Computed values

Compound  System  Functional  Remark  Log10 of the prefactor of the reaction from the adsorbed state in s⁻¹ (250 °C)  Log10 of the rate constant of the reaction from the adsorbed state in s⁻¹ (250 °C)
amorphous SiO2 with 4.1×10¹⁴ OH/cm²  reaction O-[C5H13O2Si]* + Hf(OtBu)4 → O-Hf(OtBu)3* + [C5H13O2Si]OtBu (Hf(OtBu)4 = tetrakis(tert-butoxo)hafnium) at a full inhibitor layer of trimethoxy(propyl)silane (bound by Si(nPr)(OMe)3 + H* → SiC5H13O2* + CH4O; 2.8 per nm²), less one molecule per cell,, supercell area 1.45 nm², p_gas = 10 Pa  transition-state theory on r2SCAN+rVV10  not checked against measurements; an unconfirmed saddle; crowded by its periodic images; one patch of a glass that a learned potential made; the slab has a lower form; with estimated vibrations  8.1  -14.3
Ru (0001), bare  reaction [C5H14NSi]* + HfCl4 → Cl* + [C5H14NSi]HfCl3* at a full inhibitor layer of (dimethylamino)trimethylsilane (bound by SiMe3(NMe2) → SiC5H14N* + ½ H2; 1.9 per nm²), supercell area 1.57 nm², p_gas = 10 Pa  transition-state theory on r2SCAN+rVV10  not checked against measurements; with estimated vibrations  12.6  1.9
W (110), bare  reaction [CH3O3S]* + HfCp(NMe2)3 → NMe2* + [CH3O3S]Hf(C5H5)(NMe2)2* (HfCp(NMe2)3 = (cyclopentadienyl)tris(dimethylamido)hafnium) at a full inhibitor layer of methanesulfonic acid (bound by MeSO3H → CH3SO3* + ½ H2; 6.1 per nm²), less one molecule per cell,, supercell area 1.48 nm², p_gas = 10 Pa  transition-state theory on r2SCAN+rVV10  not checked against measurements; a lower path may exist; from a constrained structure, not a true saddle; with estimated vibrations  8.2  -45.6
amorphous HfO2 with 6.7×10¹⁴ OH/cm²  reaction HfCl4 → HfCl3* + Cl* at a full inhibitor layer of butylamine (bound by BuNH2 + OH* → C4H10N* + H2O; 4.2 per nm²), less one molecule per cell,, supercell area 1.19 nm², p_gas = 10 Pa  transition-state theory on r2SCAN+rVV10  not checked against measurements; an unconfirmed saddle; one patch of a glass that a learned potential made; with estimated vibrations  11.7  8.8
bare TiN(100)  reaction Ru(chd)(CO)3 → C9H7O3Ru* + H* (by C-H scission, on the surface's metal atoms; Ru(chd)(CO)3 = tricarbonyl(1,3-cyclohexadiene)ruthenium) at a full inhibitor layer of acetic acid (bound by AcOH → C2H3O2* + ½ H2; 5.6 per nm²), 1.78 nm² cell, gas at 10 Pa  transition-state theory on r2SCAN+rVV10  not checked against measurements; from a constrained structure, not a true saddle; its electronic state is in doubt; with estimated vibrations  12.3  -23.7
amorphous Al2O3 with 7.2×10¹⁴ OH/cm²  reaction O-H* + Hf(MeCp)2Me(OMe) → O-Hf(MeCp)2Me* + MeOH (Hf(MeCp)2Me(OMe) = methoxo(methyl)bis(methylcyclopentadienyl)hafnium), supercell area 2.22 nm², p_gas = 10 Pa  transition-state theory on r2SCAN+rVV10  this method missed its lab check on sticking probabilities; a lower path may exist; includes a rearrangement of the surface; one patch of a glass that a learned potential made; the slab has a lower form; with estimated vibrations  14.2  7.3